Computed values

| Formula | System | Method | Remark | net upward shift of the fluorine atom 7 fs into the trajectory [Å] | net upward shift of the fluorine atom 15.13 fs into the trajectory [Å] | net upward shift of the fluorine atom 23.03 fs into the trajectory [Å] | net upward shift of the fluorine atom 33.92 fs into the trajectory [Å] | net upward shift of the fluorine atom 46.02 fs into the trajectory [Å] |
|---|---|---|---|---|---|---|---|---|
| initially bare cubic TaN(100), then modified (added F: 1.3 per nm²) | recoil ejection of F from the surface, T = 0 K, cell area A = 0.77 nm², E_recoil = 6.29 eV, outward and ⊥ surface, outermost F bound to 1 surface Ta, single trajectory | r²SCAN molecular dynamics | the fragment may still share charge with the slab where its flight was stopped | 0.54 | 1.07 | 1.51 | 2.05 | 2.58 |